[HSE06] SnB2O3Br2 (space group P31m, #157) (remark: doubtful): hole mass (harmonic mean over directions) = 0.633 m_e
[r2SCAN] AuPbSnBr7 (space group P1, #1) (remark: doubtful): hole mass (harmonic mean over directions) = 1.218 m_e
[LDA] BeLi2SiTe4 (space group I-4, #82): hole mass (harmonic mean over directions) = 0.355 m_e
[r2SCAN] Cs4AuBr3 (space group Cmmm) (remark: doubtful): hole mass (harmonic mean over directions) = 2.388 m_e
[r2SCAN] Ag3Rb2FrSb2 (space group R-3m, #166): hole mass (harmonic mean over directions) = 0.641 m_e
[LDA] ZnAt2 (space group P42/nmc): hole mass (harmonic mean over directions) = 0.342 m_e, shear modulus (Hill average) = 8.51 GPa, Young's modulus (Hill average) = 22.12 GPa, elastic constant C11 = 48.49 GPa, elastic constant C12 = 4.87 GPa
[PBEsol] Hg6SeSTe4 (space group C2, #5): hole mass (harmonic mean over directions) = 0.664 m_e, shear modulus (Hill average) = 13.07 GPa, Young's modulus (Hill average) = 33.41 GPa, highest zone-centre vibration of the computed cell = 294.6 cm⁻¹, energy of mixing from Hg3SeTe2 and Hg3STe2 in the C2 structure = 0.512 meV/atom, Poisson's ratio (Hill average) = 0.278
[GLLB-SC] Zn4Ca2S2TeSe3 (space group C2, #5): hole mass (harmonic mean over directions) = 1.083 m_e
[PBEsol] Mg2La4SrBaO10 (space group I422, #97) (remark: doubtful): hole mass (harmonic mean over directions) = 1.013 m_e
[PBEsol] SnN3Cl (space group P21/m, #11): hole mass (harmonic mean over directions) = 0.606 m_e
[r2SCAN-L] BeRbBr2Cl (space group Cmc21, #36) (remark: doubtful): hole mass (harmonic mean over directions) = 1.757 m_e
[PBEsol] AgCsI2 (space group P4/nmm, #129): hole mass (harmonic mean over directions) = 0.590 m_e, elastic constant C11 = 20.41 GPa, elastic constant C12 = 20.92 GPa, elastic constant C13 = 6.75 GPa, elastic constant C33 = 27.39 GPa